DFT results

Formula	Case	Functional	¹⁷O isotropic hyperfine coupling constant [MHz]	¹⁷O dipolar hyperfine coupling T (A∥ = a_iso + 2T) [MHz]	¹⁷O CQ [MHz]	Spin density integrated over the atom's Voronoi cell [electrons]
monoclinic HfO₂	(Si_Hf + W_Hf) complex, charge 0, spin 1, about C1 symmetry, nucleus: O with 1 W at 2.03 Å and 2 Hf at 2.03 to 2.12 Å, 2.03 Å from the atom with the most spin	PBEsol on HSE06 geometries	2.82	-2.41	-2.74	0.083